monoclinic HfO2 (P21/c), -2% biaxial strain in the (010) plane by PBEsol → lowest optical phonon at the zone centre (negative if imaginary) 134.8 cm⁻¹, mean lattice thermal conductivity at 300 K 15.77 W/(m K), mean lattice thermal conductivity at 300 K with a single isotope of each element 15.84 W/(m K); vs expt.: unstrained HfO2 (monoclinic, P21/c): thermal conductivity 1.14 W/(m K)